Compound, Symmetry, System, Method, Result
Ga4Se2TeS3, P1, -, PET-OMat-S (machine-learned potential), S-wave velocity of the polycrystalline material 2.062 km s⁻¹; θ_D from the mean sound velocity 229.6 K
Co2N (dicobalt nitride), Pnnm, -, PBEsol+DMFT, largest local d moment surviving at long times in the paramagnet 0.302 Bohr magnetons; largest instantaneous d-electron local moment 1.548 Bohr magnetons; quasiparticle mass enhancement 1.648
HgZnS2, Cm, -, r²SCAN, ΔE_f -0.6 eV/atom
LuFCl2, C2/c, -, PBEsol+U, CBM effective mass 0.93 mₑ
LaGa2AlSb4, C2/m, -, r²SCAN, V/N 26 Å³ per atom
AgNa2BiBr6, R3, -, PET-MAD-S 1.6 (machine-learned potential), bulk modulus B 23 GPa
KAgPo, P4/nmm, -, HSE06, V/N 33 Å³ per atom
Al4CO4 (aluminium tetraoxycarbide), Cmc21, +1% (001) biaxial strain, HISS, calculated E_g 5.8 eV
Pt3Au6ZnHg2, Cmm2, -1% (100) biaxial strain, GAM, calculated E_g 0.0 eV
ordered Hf0.5Zr0.5Rh3, P4/mmm, in the unit cell of HfNbRh6, HSE06, calculated E_g 0.0 eV
Ca8N4Se, F-43m, -, DD-RSH-CAM, calculated E_g 1.5 eV
orthorhombic lanthanum orthotantalate, -, +1.5% (100) biaxial strain, PET-MAD-S 1.6 (machine-learned potential), lowest zone-center optical phonon frequency (negative if imaginary) 60.11 cm⁻¹
NaTl2TaO4, Cm, -, TPSSh, calculated lowest direct bandgap 3.804 eV
TiMnRhPb, F-43m, -, PBEsol, density of electronic states g(E) within roughly 0.2 eV on either side of the Fermi level 0.442 states/eV per atom; mean Fermi speed 1.520 10⁵ m/s; Voigt–Reuss–Hill shear modulus 75.71 GPa; polycrystalline Young's modulus (Hill) 200.4 GPa; elastic modulus C11 277.8 GPa; elastic modulus C12 144.4 GPa
SrPbSn2O6, R3, -, PBEsol, low-frequency dielectric constant 15
ordered Sn0.125Ge0.625Si0.25, Amm2, -, r²SCAN, length of lattice vector a 4.042 Å; b 8.116 Å; c-axis lattice parameter 11.47 Å; calculated density 4.747 g/cm^3; nearest-neighbor distance averaged over all atoms 2.455 Å
YBrCl2, P1, -, HSE06+D3(BJ), calculated E_g 5.2 eV
TlGa3Al2As6, P3m1, on the lattice of TlGa3Al2P6, PBEsol, lowest zone-center optical phonon frequency (negative if imaginary) 10.02 cm⁻¹
Sc4AgZn, P4/mmm, -, PBEsol, lowest zone-center optical phonon frequency (negative if imaginary) 77.84 cm⁻¹; ρ_ph(300 K) in the ab plane 92.65 μΩ·cm; phonon-limited resistivity along the c axis at room temperature 142.0 μΩ·cm; λ_ep 0.650; mean free path l_e of conduction electrons at room temperature 1.608 nm
ordered ZnS0.2Se0.8, I-4, -, r²SCAN, "lowest zone-center optical phonon frequency (negative if imaginary) 79.83 cm⁻¹; direction-averaged lattice contribution to the thermal conductivity at room temperature 15.98 W m⁻¹ K⁻¹; lattice thermal conductivity perpendicular to the c axis at room temperature 16.09 W m⁻¹ K⁻¹; phonon thermal conductivity along the c-axis at room temperature 15.75 W m⁻¹ K⁻¹; κ_l,avg (300 K, no isotope scattering) 16.63 W m⁻¹ K⁻¹"
RbMgBi, P4/nmm, -, r²SCAN, max. Γ phonon freq. (computed cell) 244.9 cm⁻¹
CsRbGeBr4, I4mm, -1% (110) biaxial strain, r2SCAN+D3(BJ)-ATM, calculated E_g 1.3 eV
RbNaZnF6, P312, -, r²SCAN, calculated density 3.042 g/cm^3; nearest-neighbor distance averaged over all atoms 2.022 Å; length of lattice vector a 5.618 Å; average distance from the Zn site to its 6 nearest neighbors 1.879 Å
V5Ge, Cmmm, -, PBEsol, density of electronic states g(E) within roughly 0.2 eV on either side of the Fermi level 0.910 states/eV per atom; Voigt–Reuss–Hill shear modulus 69.05 GPa; polycrystalline Young's modulus (Hill) 185.5 GPa; ν_VRH 0.344; polycrystalline longitudinal sound velocity 6.458 km s⁻¹; S-wave velocity of the polycrystalline material 3.153 km s⁻¹